Calculated properties

crystal	space group	case	theory	remark	result	experimental value
WC	R-3m	-	r2SCAN meta-GGA	-	ρ 15.63 g/cm^3; E_hull (compound itself excluded from the hull) 53 meV atom⁻¹; cohesive energy 7.91 eV/atom; DOS at the Fermi level 0.18 per eV per atom	WC (P-6m2): cohesive energy 376 kcal/mol; WC (α, hexagonal, P-6m2): density 15.7 g/cm³ (293 K)
rhombohedral BaI6Pb2	R-3, rhombohedral	-	vdW-DF-cx	-	ρ 5.44 g/cm^3	-
triclinic O6Si2V	P-1, triclinic	-	HSE06 hybrid DFT	-	computed bandgap energy 3.42 eV	-
hexagonal Bi3NiSm5	P63/mcm, hexagonal	-	the free ion's multiplets	-	effective magnetic moment of the free f ion at 300 K 1.6 μB	-
orthorhombic cyanogen chloride	Pmmn, orthorhombic	-	r2SCAN meta-GGA	-	E_form 0.34 eV/atom	-
tetragonal CrF6Pd	I4/m, tetragonal	-	r²SCAN+U	-	ρ 4.05 g/cm^3; E_hull (compound itself excluded from the hull) 93 meV atom⁻¹	-
orthorhombic NaNiPO4·H2O	Pmn21, orthorhombic	-	r²SCAN+U+rVV10	-	ρ 3.34 g/cm^3; E_hull (compound itself excluded from the hull) 1 meV atom⁻¹	-
Lu3IrAg2Al3	P-62m	-	r2SCAN meta-GGA	-	ρ 9.49 g/cm^3; E_hull (compound itself excluded from the hull) 54 meV atom⁻¹; cohesive energy 4.69 eV/atom; DOS at the Fermi level 0.66 per eV per atom	-
monoclinic Zn(OH)2·H2O	P21, monoclinic	-	r²SCAN+rVV10	-	atomic volume 7.4 Å³/atom	-
monoclinic Fe7O10	C2/m, monoclinic	-	r2SCAN meta-GGA	-	maximum magnetic moment on an individual atom 3.74 μB; saturation magnetisation μ_0M_s 0.00 T; absolute value of the spin polarization at EF 0.0 %; magnetic energy difference ΔE = E_other − EFM (lowest-energy other order) -244 meV per magnetic atom	-
hexagonal Al10Fe3	P63/mmc, hexagonal	nonmagnetic calculation	r2SCAN meta-GGA	-	E_form -0.18 eV/atom	-
monoclinic CH5PO	C2/m, monoclinic	-	r²SCAN+rVV10	-	net magnetization 0.00 μ_B/atom	-
monoclinic BKSe3	Cc, monoclinic	nonmagnetic calculation	r²SCAN+rVV10	-	atomic volume 24.9 Å³/atom	-
CsTl4FeO4	I-4	-	DFT (PBE)	-	net magnetization 0.00 μ_B/atom	-
tetragonal SiTe2Tl	I-42m, tetragonal	-	HSE06 hybrid DFT	-	computed Eg (direct) 1.84 eV	-
tetragonal K5Te3	I4/m, tetragonal	-	r²SCAN+rVV10	-	ρ 3.25 g/cm^3; E_hull (compound itself excluded from the hull) -20 meV atom⁻¹; cohesive energy 2.69 eV/atom	-
cubic GaLiPdTi	F-43m, cubic	-	r²SCAN+rVV10	-	net magnetization 0.00 μ_B/atom	-
monoclinic CrMnNaO4	P21/m, monoclinic	-	r²SCAN+rVV10	-	atomic volume 11.3 Å³/atom	-
tetragonal BiIMgO2	P4mm, tetragonal	-	DFT (PBE)	-	net magnetization 0.00 μ_B/atom	-
O3N2H6S4	P1	-	r²SCAN+D4	-	E_form -0.49 eV/atom	-
tetragonal F6MgMoNa	P42nm, tetragonal	-	r²SCAN+U	-	computed Eg (direct) 4.94 eV	-
orthorhombic As2CsLiMn2	Pmmn, orthorhombic	-	r²SCAN+rVV10	-	ρ 4.77 g/cm^3; E_hull (compound itself excluded from the hull) 104 meV atom⁻¹; cohesive energy 3.16 eV/atom	-
tetragonal AlAs2CsZn	I-4m2, tetragonal	-	r²SCAN+rVV10	-	ρ 4.87 g/cm^3; E_hull (compound itself excluded from the hull) -59 meV atom⁻¹; cohesive energy 3.11 eV/atom	-
tetragonal BiBr2NdO2	P4mm, tetragonal	-	HSE06 hybrid DFT	4f levels left out	computed bandgap energy 3.09 eV	-
orthorhombic AsCaLi	Pnma, orthorhombic	-	r2SCAN meta-GGA	-	ρ 3.30 g/cm^3; cohesive energy 3.41 eV/atom	-
LiLaSn2	Cmcm	-	r2SCAN meta-GGA	-	shear modulus 29 GPa; Young's modulus (Y) 75 GPa	-
rhombohedral CuIr2Na2S5	R3m, rhombohedral	-	r2SCAN meta-GGA	-	atomic volume 18.1 Å³/atom	-
monoclinic Mn2NiO6Y	Pc, monoclinic	-	r²SCAN+U	-	ρ 5.69 g/cm^3; DOS at the Fermi level 0.06 per eV per atom	-
orthorhombic B2CeIr2	Fddd, orthorhombic	-	DFT (PBE)	-	E_form -0.71 eV/atom	-
tetragonal beryllium silicon nitride	P-4m2, tetragonal	-	DFT (PBE)	-	E_form -1.19 eV/atom	-
monoclinic NbNiSe3	C2/m, monoclinic	-	r²SCAN+rVV10	-	ρ 6.21 g/cm^3; E_hull (compound itself excluded from the hull) 72 meV atom⁻¹; cohesive energy 4.65 eV/atom; DOS at the Fermi level 0.63 per eV per atom	-
orthorhombic BiO4Ra2	Cmmm, orthorhombic	-	r2SCAN meta-GGA	-	atomic volume 19.3 Å³/atom	-